Simulation summary

[r²SCAN] Ni3Al (Pm-3m), helium interstitial defect (He_i), lowest-energy site, He coordinated by 6 Ni (remark: run without spin, though r2SCAN would give the crystal moments): He Bader charge = -0.13 e, He Bader volume = 3.2 Å3
[r2SCAN+rVV10] La2Si2O7 in non-crystalline form, one He atom, most stable site in a single supercell, center 2.62 Å from the nearest unperturbed host atom, shortest guest–host distance d(He–O) = 2.63 Å, static (remark: a learned potential made the glass): net Bader charge of the helium atom = -0.02 e, largest single-atom displacement of the glass network = 0.06 Å, strain energy E_strain of the host glass = 0.00 eV
[r²SCAN] CoSi (P213), helium trapped by the cobalt vacancy, He coordination: 7 Si + 6 Co: He Bader charge = -0.13 e, He Bader volume = 4.3 Å3
[r²SCAN] Pd2Si (P-62m), helium trapped by the palladium vacancy, lowest-energy Pd site, He coordinated by 5 Si and 12 Pd: He Bader charge = -0.08 e, He Bader volume = 6.1 Å3
[r2SCAN+rVV10] amorphous In2O3, one He atom, at one cell's bottleneck, in a ring of 4 In and 4 O atoms, centred 1.68 Å from the nearest atom of the undisturbed glass, closest contact He to O 2.03 Å, at the transition state (remark: a learned potential made the glass; a lower path may be missing): net Bader charge of the helium atom = -0.05 e, largest single-atom displacement of the glass network = 0.58 Å, strain energy E_strain of the host glass = 0.51 eV
[r²SCAN] Ti2N (P42/mnm), He migration by the interstitial mechanism, at the highest saddle for diffusion in three dimensions, He next to 4 Ti and 3 N: He Bader charge = -0.15 e, He Bader volume = 3.8 Å3